First-principles data

| Crystal | Case | Theory | Remark | Result |
|---|---|---|---|---|
| HfO2(001) (monoclinic, clean surface) | surface Hf atom (bonded to 6 O; 0.9 Å below the adsorbate-free surface's top heavy atom) beside reacted SiMe3Cl (split into C3H9Si (on O) and Cl (on Hf)), surface coverage 0.95 nm⁻² | r2SCAN+rVV10 | the surface is metastable, as it has a lower form; other products may be lower | distance from Hf to its nearest bonded O neighbour 2.04 Å; Hf-O bond length (max) 2.26 Å |
| a-SiO2 functionalized with OH at 4.1 groups/nm² | Hf atom (in C2H6HfO2; bonded to 2 O, and to 3 O of the surface) of the adsorbed product of the step O-H* + O-Hf(OMe)3* → (O)2Hf(OMe)2* + MeOH (earlier: Hf(OMe)4 monomer binds at O-H and loses OMe as MeOH), surface coverage 0.69 nm⁻² | r2SCAN+rVV10 | one small patch, and a learned potential made the glass; the surface is metastable, as it has a lower form; the product may have lower forms | distance from Hf to its nearest bonded O neighbour 1.89 Å; Hf-O bond length (max) 2.01 Å; distance from Hf to the nearest surface O atom 1.95 Å; distance from Hf to the farthest surface O atom bonded to it 2.40 Å; height relative to the topmost heavy atom of the surface before adsorption 0.5 Å |